a silicon monovacancy near the interface of Si3N4 with the (111) face of silicon (0.7 Å from interface 1 into the Si, bonds to 1 N and 3 Si) was studied in HSE06 (remark: one site in one model), where its net spin moment (charge state -2) equals 0.00 μB and its shortest distance across the vacancy, N-Si (charge state -2) equals 1.79 Å.